Calculations on Hf in an interstitial position (Hf_i) in diamond cubic Si (charge +2, spin 1, about C3v symmetry, nucleus: Si with 4 Si at 2.33 to 2.52 Å and 1 Hf at 2.52 Å, 2.52 Å from the atom with the most spin, mean of 3 alike) with r²SCAN on HSE06 geometries (remark: the ground state is unsure; the isotropic part lacks core polarization) yield a ²⁹Si isotropic hyperfine coupling constant of -8.76 MHz and a ²⁹Si anisotropic HFCC A_aniso (A∥ = A_iso + 2A_aniso) of -1.48 MHz.